Within r²SCAN, CdPt3O6 (021) (Cmmm, no. 65) is found to have a VBM depth below vacuum of 5.66 eV.